First-principles data

With DFT-r2SCAN, we obtain for monoclinic Cs<sub>2</sub>Rb<sub>2</sub>Ag<sub>2</sub>PAs (space group Pm, no. 6) (remark: doubtful) an electron effective mass of 0.37 m_e. Calculations on trigonal Mg<sub>4</sub>Nb<sub>2</sub>O<sub>9</sub> (space group P-3c1, no. 165) with DFT-r2SCAN yield an electron effective mass of 1.47 m_e. Calculations on orthorhombic SZO (space group Pnma, no. 62) with DFT-PBEsol yield an electron effective mass of 0.68 m_e. Calculations on Cs2SnCl6 (space group P-3m1) with r2SCAN+SOC yield an electron effective mass of 0.79 m_e. Calculations on tetragonal Li<sub>2</sub>TlI<sub>3</sub> (space group P-4m2, no. 115) with DFT-HSE06 yield an electron effective mass of 0.47 m_e. With BEEF-vdW, we obtain for monoclinic Ag<sub>2</sub>HgSiOSe<sub>3</sub> (space group Cm, no. 8) an electron effective mass of 0.14 m_e. Calculations on monoclinic Sc<sub>4</sub>TeSe<sub>5</sub> (space group C2, no. 5) with DFT-r2SCAN (remark: doubtful) yield an electron effective mass of 1.23 m_e. With DFT-r2SCAN, we obtain for trigonal KCaBiI<sub>6</sub> (space group P312, no. 149) an electron effective mass of 1.05 m_e. With rVV10, we obtain for a sheet of triclinic BaBi<sub>2</sub>F<sub>12</sub> (space group P-1, no. 2) (2 layers thick) an electron effective mass of 1.02 m_e. Calculations on monoclinic BeCdHgTe<sub>3</sub> (space group Cm, no. 8) with GLLB-SC yield an electron effective mass of 0.10 m_e. Calculations on orthorhombic Cs<sub>2</sub>NiPo<sub>2</sub> (space group Immm, no. 71) with DFT-r2SCAN yield an electron effective mass of 0.66 m_e. Calculations on CdZn2MgSSeTe2 (space group P1) with DFT-PBEsol yield an electron effective mass of 0.12 m_e. With DFT-PBEsol, we obtain for NaRaIrH6 (space group F-43m) an electron effective mass of 0.68 m_e. Calculations on orthorhombic LuScCu<sub>2</sub>O<sub>2</sub>SeS (space group Imm2, no. 44) with DFT-PBEsol yield an electron effective mass of 0.27 m_e. Calculations on a sheet of trigonal La<sub>2</sub>PbI<sub>2</sub> (space group P-3m1, no. 164) (2 layers thick) with HISS+SOC (remark: doubtful: the gap is so narrow that the bands may be inverted) yield an electron effective mass of 0.25 m_e. Calculations on triclinic Lu<sub>5</sub>ScIrO<sub>12</sub> (space group P1, no. 1) with DFT-PBEsol (remark: doubtful: the gap is so narrow that the bands may be inverted) yield an electron effective mass of 1.32 m_e. With MGGAC, we obtain for FeGaAl (space group I4mm) (remark: doubtful) an electron effective mass of 1.91 m_e. Calculations on monoclinic CoRhAs<sub>2</sub>P<sub>2</sub> (space group Pc, no. 7) with DFT-PBEsol yield an electron effective mass of 0.66 m_e. Calculations on monoclinic Be<sub>2</sub>MgZnGe<sub>4</sub>N<sub>8</sub> (space group Pm, no. 6) with vdW-DF2 yield an electron effective mass of 0.24 m_e. Calculations on rhombohedral In<sub>3</sub>Al<sub>2</sub>P<sub>4</sub>Sb (space group R3m, no. 160) with DFT-r2SCAN yield an electron effective mass of 0.11 m_e. Calculations on monoclinic Pd<sub>2</sub>Ge<sub>2</sub>S<sub>4</sub>TeSe (space group Cm, no. 8) with vdW-DF-cx yield an electron effective mass of 0.31 m_e. With DFT-PBEsol, we obtain for orthorhombic GaVO<sub>4</sub> (gallium vanadate) (space group Cmcm, no. 63) (remark: doubtful) an electron effective mass of 2.89 m_e. With DFT-r2SCAN, we obtain for triclinic BaAs<sub>2</sub>Te<sub>2</sub>Se<sub>6</sub> (space group P-1, no. 2) an electron effective mass of 0.69 m_e. With rVV10, we obtain for a sheet of monoclinic Zr<sub>4</sub>S<sub>7</sub>Se (space group Cm, no. 8) (2 layers thick) an electron effective mass of 0.52 m_e.